TiSn2Se6 (space group P-3m1), In substituting for Sn, 12.5% In / DFT (LDA) (remark: doubtful: the moment doesn't fit the electron count, so bands are partly filled on this k-mesh) / M_tot per cell 0.731 μB / maximum spin magnetic moment on a single atom 0.122 μB